monoclinic Ge2ScSbTe5 (space group Cm, #8) by r2SCAN → mean distance from the Sc site to its 6 nearest neighbours 2.972 Å
LaY2ScO6 (space group Cm) by PBE → mean distance from the Sc site to its 6 nearest neighbours 2.212 Å